We ran optB86b-vdW on delta3-molybdenum mononitride (biaxially strained by -0.8% in the (0001) plane) and found that its DOS within ~0.4 eV of E$_{F}$ is 0.393 states/eV per atom. We ran r²SCAN on ordered NiSi$_{0.25}$Ge$_{0.75}$ [Pmn2$_{1}$] (uniaxial strain ∥ [001]: +3%) and found that its DOS within ~0.4 eV of E$_{F}$ is 0.317 states/eV per atom and its tension-positive uniaxial stress is 2.963 GPa.